Simulation summary

* In-Al compound InAl₂ in C2/m: rMS-RPBEl mean density of states in a window of roughly ±0.2 eV centred on E_F 0.444 states/eV per atom, mean magnitude of the group velocity on the Fermi surface 11.27 10⁵ m/s